Calculated properties

| Formula | Space group | System | Theory | Remark | Formation energy [eV] |
|---|---|---|---|---|---|
| Y2CuSe | R-3m | neutral Cu vacancy, 28-atom cell, from the pure elements | PBEsol | - | 0.36 |
| FeZnSnO4 | Imma | neutral iron on the tin site, 28-atom cell, from the pure elements | HSE06 | doubtful: it includes the strain energy of another functional's geometry | -0.07 |